DFT (r2SCAN) predicts that La<sub>2</sub>Pt<sub>3</sub>CuSi<sub>4</sub> (space group P-4m2) has a shear modulus of 65 GPa and a Young's modulus of 169 GPa. the Wannier-Mott model (on r2SCAN's masses and permittivity) predicts that Ca<sub>4</sub>Bi<sub>2</sub>O (space group I4/mmm) (remark: by the Wannier-Mott model) has a computed binding energy of the exciton that the optical gap counts of 0.03 eV. r2SCAN+rVV10 predicts that a (11-1)-oriented Rb<sub>2</sub>SiS<sub>3</sub> surface (space group C2/m) has a surface energy of 0.24 J/m2. r2SCAN+rVV10 predicts that In<sub>2</sub>Te<sub>5</sub>O<sub>13</sub> (space group P-1) has a bulk modulus of 52 GPa. r2SCAN+U predicts that a (211)-oriented inverse spinel NiAl<sub>2</sub>O<sub>4</sub> surface (space group Imma) has a surface energy of 1.71 J/m2. r2SCAN+rVV10 gives a neutral antimony vacancy defect in Sb<sub>2</sub>POF<sub>13</sub> (space group P2<sub>1</sub>/c) (antimony chemical potential at its upper limit) a formation energy of 12.35 eV. DFT (r2SCAN) gives ordered Hf<sub>0.2</sub>Zr<sub>0.8</sub>C (space group I4/mmm) a shear modulus of 176 GPa and a Young's modulus of 422 GPa. r2SCAN+rVV10 gives MgAl2S4 (space group Pnma) a density of 2.58 g/cm³, an energy above competing phases of -28 meV/atom and a cohesive energy of 4.50 eV/atom. r2SCAN+rVV10 gives Sc<sub>3</sub>Cu<sub>2</sub>Ga (space group P-3m1) a net magnetic moment of 0.00 μB/atom. DFT (r2SCAN) gives Y<sub>3</sub>Sc<sub>2</sub>Ge<sub>3</sub> (space group P6<sub>3</sub>/mcm) a formation energy of -0.92 eV/atom. DFT (r2SCAN) gives Hg3BeTe4 (space group I-42m) a bulk modulus of 44 GPa. DFT (r2SCAN) predicts that a (0001)-oriented Sc<sub>2</sub>AlH<sub>2</sub> surface (space group P-3m1) has a surface energy of 1.05 J/m2. RPBE predicts that the (0001) surface of Mg5Pd2 (space group P63/mmc) has an adsorption energy of Cl by RPBE of -2.076 eV. r2SCAN+rVV10 gives AgZn<sub>2</sub>InS<sub>4</sub> (space group I-42m) a volume of 21.6 Å³/atom. RPBE predicts that the (010) surface of Ca3Ni2Ga3 (space group Cmcm) has an adsorption energy of H by RPBE of -0.35 eV, an adsorption energy of CO by RPBE of -1.278 eV and an adsorption energy of H less that of CO by RPBE of 0.93 eV. DFT (r2SCAN) predicts that a (210)-oriented ordered Cd<sub>0.125</sub>Zn<sub>0.875</sub>Se surface (space group F-43m) (remark: perhaps lowered by a distortion) has a surface energy of 0.70 J/m2. r2SCAN+rVV10 predicts that Rb<sub>2</sub>Zn<sub>5</sub>As<sub>4</sub> (space group Cmcm) has a shear modulus of 34 GPa and a Young's modulus of 83 GPa. r2SCAN+rVV10 gives a (01-12)-oriented Sc<sub>3</sub>SiTe<sub>2</sub> surface (space group P-3m1) a surface energy of 0.75 J/m2. r2SCAN+rVV10 gives α-PbO2 (space group Pbcn) a formation energy of -1.03 eV/atom. Measurements on it find a formation enthalpy of -0.9183 eV/atom (α, 298 K). optB86b-vdW predicts that Pb<sub>2</sub>Bi<sub>2</sub>Po<sub>2</sub>S<sub>3</sub> (space group P-3m1) has a volume of 30.0 Å³/atom. r2SCAN+U+rVV10 gives SnVO<sub>4</sub> (space group Cmmm) a formation energy of -2.20 eV/atom. DFT (r2SCAN) gives a (112)-oriented La<sub>2</sub>Pt<sub>4</sub>B surface (space group C2/m) (remark: perhaps lowered by a distortion) a surface energy of 0.95 J/m2. evGW0 from r2SCAN gives ordered Hg<sub>0.5</sub>Cd<sub>0.5</sub>Te (space group P-4m2) a least direct gap by evGW0 of 0.79 eV. DFT (r2SCAN) predicts that a (01-12)-oriented Mn<sub>3</sub>C<sub>2</sub> surface (space group R-3c) (remark: on (01−12), next to Mn) has a barrier to splitting gaseous CH4 in r2SCAN of 0.868 eV, an energy of CH4's fragments side by side in r2SCAN of 0.21 eV and a transition-state energy for splitting CH4 in r2SCAN of 0.87 eV.